Calculated properties

DFT-PBEsol run on one Ta adatom on monolayer WSe2 stretched biaxially by 1.5% (remark: the same calculation in r2SCAN+rVV10 missed its lab check on barriers; a closer site of lower spin may have been missed; the adatom is metastable, as it's lower once it enters or rearranges the surface; it may sink or react before it hops) finished: surface migration energy by the hopping mechanism, easiest direction = 0.786 eV
RPBE run on lone Au atom adsorbed on Cu(111) with both in-plane lattice constants expanded by 3% (remark: not checked against measurements) finished: surface migration energy by the hopping mechanism, easiest direction = 0.072 eV
r²SCAN+rVV10 run on one sodium atom adsorbed on a graphene sheet (remark: this method missed its lab check on barriers) finished: surface migration energy by the hopping mechanism, easiest direction = 0.109 eV
DFT-PBEsol run on single carbon atom on the (0001) face of hafnium (remark: the same calculation in r2SCAN+rVV10 missed its lab check on barriers; the adatom is metastable, as it's lower once it enters or rearranges the surface; it may sink or react before it hops) finished: surface migration energy by the hopping mechanism, easiest direction = 0.910 eV
rev-vdW-DF2 run on Zr monomer on monolayer MoSe2 (remark: the same calculation in r2SCAN+rVV10 missed its lab check on barriers; a closer site of lower spin may have been missed; the adatom is metastable, as it's lower once it enters or rearranges the surface) finished: surface migration energy by the hopping mechanism, easiest direction = 0.591 eV
RPBE run on isolated Ru adatom on Pt(111) under 3% biaxial compressive strain (remark: not checked against measurements) finished: surface migration energy by the hopping mechanism, easiest direction = 0.154 eV
RPBE run on individual F atom on an uncovered RuO2(110) substrate (remark: the same calculation in r2SCAN+rVV10 missed its lab check on barriers; the slab's magnetism may be an artefact) finished: surface migration energy by the hopping mechanism, easiest direction = 1.023 eV
r²SCAN+rVV10 run on single niobium atom on the (0001) face of osmium (remark: this method missed its lab check on barriers) finished: surface migration energy by the hopping mechanism, easiest direction = 0.535 eV
DFT-PBEsol run on a single Ag adatom on Zn(0001) (remark: the same calculation in r2SCAN+rVV10 missed its lab check on barriers) finished: surface migration energy by the hopping mechanism, easiest direction = 0.055 eV
DFT-PBEsol run on Pb/1T-PtS2 monolayer (single adatom) (remark: the same calculation in r2SCAN+rVV10 missed its lab check on barriers) finished: surface migration energy by the hopping mechanism, easiest direction = 0.064 eV
DFT-PBEsol run on lone Mn atom adsorbed on Ru(0001) with both in-plane lattice constants expanded by 3% (remark: not checked against measurements) finished: surface migration energy by the hopping mechanism, easiest direction = 0.263 eV
DFT-PBEsol run on single lead atom on the (100) face of aluminum (remark: the same calculation in r2SCAN+rVV10 missed its lab check on barriers) finished: surface migration energy by the hopping mechanism, easiest direction = 0.507 eV